DFT results

Formula, Space group, Case, Theory, Remark, Result
monoclinic InCr2Sr2, "C2/c, monoclinic", -, DFT-PBE, -, max. atomic spin moment m_s 3.760 μB
orthorhombic Ga5P4As, "Imm2, orthorhombic", -, GFN1-xTB (tight binding), without LO-TO splitting, maximum zone-center phonon frequency (no LO-TO splitting) 338 cm^-1
monoclinic CsH2SbO4, "P2_1, monoclinic", "under biaxial strain of -2.25% in the (001) plane, other dimensions fixed", DFT-PBE, doubtful, m_h* (harmonic average over directions) 8.546 m0
tetragonal SrO2, "I4/mmm, tetragonal", -, DFT-r2SCAN, -, calculated bandgap 3.49 eV